{"compound": "Ru(0001) surface reaction step AlH3Cl(s) + RuCl3(s) → RuHCl3(s) + AlH2Cl(s), with (s) denoting an adsorbed surface species", "method": "optB88-vdW//rev-vdW-DF2", "remark": "the same calculation in rev-vdW-DF2 missed its lab check; only an estimate, as no saddle converged", "activation barrier from the separately adsorbed reactants [eV]": 0.61}
{"compound": "reaction Mo((CH3)3CN)2* + O* → Mo(CH3C(CH2)(CH3)N)((CH3)3CN)* + OH* on Mo(111)", "method": "r²SCAN+rVV10//rev-vdW-DF2", "remark": "the same calculation in rev-vdW-DF2 missed its lab check", "activation barrier from the separately adsorbed reactants [eV]": 1.02}